Calculations on a surface Zr atom (bonded to 6 O, and to N of the adsorbate; 1.5 Å below the adsorbate-free surface's top heavy atom; one of 2 alike) beside intact adsorbed ZrCp(NMe2)3 on hydroxylated (-111) face of monoclinic-phase ZrO2 bearing 4.5 bridging OH groups per square nanometer (surface coverage 0.75 nm⁻²) with r²SCAN ΔSCF on r²SCAN+rVV10 geometries (remark: its lab check passed, but had no case like this; partly dissociated, with a bond stretched by over 18%; a bond of the surface opens; less sure for a transition metal in a compound) yield a Zr 3d5/2 BE shift from the substrate signal of -0.05 eV, an initial-state contribution to the Zr 3d5/2 core-level shift relative to the substrate peak of 0.02 eV and a Zr 3d5/2 final-state shift vs. the substrate line of -0.07 eV.